DFT results

evGW0@r²SCAN gives SrZrO3 in Pnma a calculated band gap E_g of 5.66 eV. GGA-PBEsol predicts that ZnLiCsO2 in P3m1, No. 156 has a cell volume per atom of 14.5 Å³/atom.